Crystal	System	Functional	Remark	Result
a free-standing (101) film of 8 cation layers cut from polar orthorhombic (Pca21) HfO2	polar axis c, with 3 HF taken up on each face per 36 Å² cell	LDA on r²SCAN+rVV10 geometries	not checked against measurements; includes the effect of the field from its faces' net charge; it may have no barrier to the lower form; only metastable	excess energy per surface area (mean of both faces, relative to the crystal and free HF at 0 K) -0.729 J/m²; energy relative to the bulk monoclinic (P21/c) phase and free HF at 0 K -158.4 meV per cation
unsupported 8-cation-layer (101) slab cleaved from ferroelectric o-ZrO2 (Pca21)	polar axis ∥ c, 1 O_ads (peroxide)/37 Å² on each face	r²SCAN on r²SCAN+rVV10 geometries	not checked against measurements; includes the effect of the field from its faces' net charge; it may have no barrier to the lower form; only metastable	excess energy per surface area (mean of both faces, relative to the crystal and free O2 at 0 K) 1.892 J/m²; energy relative to the bulk monoclinic (P21/c) phase and free O2 at 0 K 597.5 meV per cation